formula, symmetry, system, functional, remark, result
SrAgVTe3, P21/m, "(001) surface, 9.4 Å film", DFT (LDA), doubtful: it includes the strain energy of another functional's geometry, γ_surf 0.50 J/m²
cotunnite HfO2, "Pnma, #62", "cadmium atom occupying a hafnium lattice site, 1 in 8", DFT (LDA), -, M_tot per cell 1.996 Bohr magnetons; largest local magnetic moment (spin contribution) 0.299 Bohr magnetons
MgCd2O3, "Cmc21, #36", "(100) slab, 10.5 Å film", DFT-PBEsol, -, ionization potential (IP) 6.01 eV
LaCuO3, "Pbcm, #57", "(110) slab, 7.6 Å film", r2SCAN+D3(BJ), -, ionization potential (IP) 4.38 eV
SrLa2Bi9, P4/mmm, -, HISS, -, density of states within about 0.4 eV of the Fermi energy 0.470 states/eV per atom
YMoN3, "Ama2, #40", "neutral missing molybdenum atom, 30-atom cell", PBE0-1/3, doubtful, calculated largest gap near E_F 2.539 eV
IrRhZn4Si2, "P-6m2, #187", "(11-20) slab, 4.0 Å film", DFT-PBEsol, -, work function Φ 4.78 eV
Mg2C3, "C2/m, #12", -, DFT (LDA), -, cell volume per atom 10.6 Å³ per atom